DFT results

Nd2Zn5Sn (Cmcm) / r2SCAN meta-GGA / DOS(EF): 0.40 per eV per atom
YRh2Zn2 (P4/mbm) / r2SCAN meta-GGA / volume-normalised absorption cross-section of a small spherical particle in water over 400–700 nm: 15 μm²/μm³ / volume-normalised absorption cross-section of a small spherical particle in water over 700–1350 nm: 4.0 μm²/μm³
Y2NiCoO6 (R-3) / r2SCAN+U / n-type DOS effective mass: 3.2 mₑ / effective density of states at the conduction band edge at 300 K: 1.5e+20 per cm³ / splitting between the lowest CB and the next like-spin CB: 0.51 eV / opposite-spin CB edge relative to the overall CB minimum: 0.47 eV / hole effective mass mh*: 0.77 mₑ / hole DOS mass mdh: 1.6 mₑ
Bi4Te2O9Br2 (P4mm) / r2SCAN+rVV10 / formation energy relative to the convex hull: 31 meV atom⁻¹ / crystal binding energy relative to isolated atoms: 3.84 eV atom⁻¹ / mass density: 8.21 g/cm^3 / formation energy with SOC: -1.138 eV atom⁻¹